{"formula": "FeB-type MnB", "sg": "Pnma", "case": "-1.5% uniaxial strain along [010]", "xc": "PBEsol", "largest B–ligand distance in the first coordination shell [angstrom]": 1.784, "⟨ε_⊥⟩ [%]": 0.423}
{"formula": "Mn3FeB3C", "sg": "Pm", "case": "+1.6% biaxial strain parallel to (001)", "xc": "PBEsol", "largest B–ligand distance in the first coordination shell [angstrom]": 1.784, "strain perpendicular to the (001) plane [%]": -1.683}
{"formula": "Mg2Pt4B", "sg": "Cmmm", "xc": "r2SCAN", "largest B–ligand distance in the first coordination shell [angstrom]": 2.105}
{"formula": "C6H8B2O4", "sg": "P-1", "xc": "HSE06+D3", "largest B–ligand distance in the first coordination shell [angstrom]": 1.559}
{"formula": "C4H12Al2B12Cl12", "sg": "P21/c", "case": "at 1 GPa", "xc": "HSE06+D3", "largest B–ligand distance in the first coordination shell [angstrom]": 1.805, "volumetric change [%]": -8.157}
{"formula": "TaTiMn4B2", "sg": "Amm2", "xc": "PBEsol", "largest B–ligand distance in the first coordination shell [angstrom]": 2.518}
{"formula": "InB3P3As", "sg": "Cm", "case": "at 6 GPa", "xc": "r2SCAN", "largest B–ligand distance in the first coordination shell [angstrom]": 2.213, "volumetric change [%]": -4.755}
{"formula": "Al3GaBP5", "sg": "Cm", "case": "+2% uniaxial strain along [001]", "xc": "HSE06", "largest B–ligand distance in the first coordination shell [angstrom]": 2.154, "⟨ε_⊥⟩ [%]": -0.587}